Calculations on the reaction O(surface) + H2S(g) → S(surface) + H2O(g) on initially bare bixbyite In2O3(111), after replacing 6.8 O per nm² by S (surface unit cell of 1.78 nm²) with RPA@PBEsol//r²SCAN+rVV10 (remark: not checked against measurements) yield a mean reaction energy between zero coverage and this coverage of -0.82 eV.

Calculations on the displacement of 2 H2O from aqueous [Ga(H2O)6]³⁺ by one C4H4O6²⁻ ion to form [Ga(C4H4O6)(H2O)4]⁺ (ligand, in any protonation state: L-tartrate) with ωB97M-V/SMD//B3LYP-D4 with no outer waters (remark: this method missed its lab check; the method's mean absolute error on like measurements is 8.1 log units) yield a log stability constant (log₁₀ K) at 25 °C of 20.1 and a standard molar Gibbs energy of reaction at 25 °C of -114.8 kJ/mol.